[DD-PBE0 on HSE06 geometries] 4H-silicon carbide, defect pair of a silicon vacancy defect and nitrogen at the carbon position, 4H polytype, charge -1, spin 1, on the hexagonal site of C and the quasi-cubic site of Si, about Cs symmetry, nucleus: C with 4 Si at 1.87 to 1.90 Å, 2.95 Å from the atom with the most spin, mean of 2 alike: isotropic ¹³C hyperfine coupling constant = 5.92 MHz, dipolar part of the ¹³C hyperfine interaction, (A∥ − A_iso)/2 = 2.74 MHz, atomic spin population (Voronoi partitioning) = 0.046 electrons